[DFT-r2SCAN] Ti2ZnAl (P4/mmm), neutral Ti-on-Zn antisite, 32-atom cell: density of electronic states g(E) within roughly 0.4 eV on either side of the Fermi level = 0.918 states/eV per atom
[DFT-PBEsol] TiHf2NbO8 (Pmm2), neutral O vacancy (site 6 of 8), 24-atom cell: density of electronic states g(E) within roughly 0.4 eV on either side of the Fermi level = 0.236 states/eV per atom